Computed values

Within PET-MAD-S 1.6 (machine-learned potential), the (110) surface of RbNaF2 (space group P4/mmm) (7.9 Å film) is found to have a surface energy σ of 0.04 J/m2.
A sheet of TaSSe (space group No. 186) (4-layer) was studied in PBE+D3(BJ), where its mean NN distance equals 2.510 Å, its thickness between the outermost atoms equals 21.38 Å and its average layer-to-layer distance equals 6.041 Å.
Within optB86b-vdW, Ca2InN (space group P21/m) is found to have an average DOS within approximately ±0.4 eV of the Fermi level of 0.279 states/eV per atom.
The (010) surface of Ga2AlAs2Sb (space group Imm2) (8.3 Å film) was studied in HSEsol, where its VBM depth below vacuum equals 5.25 eV.